Calculated properties

r2SCAN gives the β-NaFeO2-type magnesium silicon nitride (010) surface (12.9-Å-thick slab) an ionization potential (IP) of 5.7 eV.
PET-OMAD-S (machine-learned potential) predicts that the point defect Se(S) (site 1 of 4) in Mo₃ReS₈ (Pmm2, orthorhombic) (on 1 of 16 sublattice sites) (remark: doubtful: it includes the strain energy of another functional's geometry) has an energy of substitution of 0.5 eV.
PBE predicts that the MnFeCo (100) surface (Fmm2, orthorhombic) (4.1-Å-thick slab) has a net spin moment of 2.2 μ_B/atom.
PBEsol gives the ordered Hf₀.₅Zr₀.₅RuSb (112̄0) surface (R3m, rhombohedral) (6.6-Å-thick slab) (remark: doubtful: the cell's symmetry or starting geometry may have kept it from a lower structure) an electron work function of 4.0 eV.
GLLB-SC predicts that a 2D sheet of ZnPS₃ (C2/m, monoclinic) (thickness 1 layer) has a directional harmonic mean hole mass ⟨1/m_h*⟩⁻¹ of 0.536 mₑ.
PBE gives Na₃Pb₂ (C2/m, monoclinic) (remark: without LO-TO splitting) a maximum zone-center phonon frequency (no LO-TO splitting) of 154 cm-1.
optB88-vdW gives the Si₂CGe (100) surface (P4̄m2, tetragonal) (8.7-Å-thick slab) (remark: doubtful: it includes the strain energy of another functional's geometry) a surface energy γ of 1.0 J m⁻².
PBE gives Au3CuBi2In2Sn (P3m1) a DOS near E_F (about ±0.4 eV) of 0.401 states/eV per atom.
r2SCAN+rVV10 predicts that Cl substituting for S in Ga2SeS (P-6m2) (1 in 8) has a unit cell dimension a of 3.678 Å, a unit cell dimension c of 15.80 Å, a ⟨d_NN⟩ (dopant site, 3-fold coordination) of 2.639 Å and a change in average atomic volume of 0.499 %.
HSE06@PBE gives the rutile germanium dioxide (001) surface (7.2-Å-thick slab) an electron affinity of 6.2 eV.
r2SCAN predicts that the ordered Hg₀.₅Zn₀.₅S (112̄0) surface (R3m, rhombohedral) (7.9-Å-thick slab) has an average nearest-neighbor distance of 2.341 Å, a height difference between the highest and lowest nuclei in the film of 6.724 Å and a minimum atomic pair distance r_min of 2.270 Å.
PET-OMat-S (machine-learned potential) predicts that the point defect As(S) (site 4 of 6) in PdTiMoS₆ (Cm, monoclinic) (on 1 of 18 sublattice sites) (remark: doubtful: it includes the strain energy of another functional's geometry) has an energy of substitution of 1.2 eV.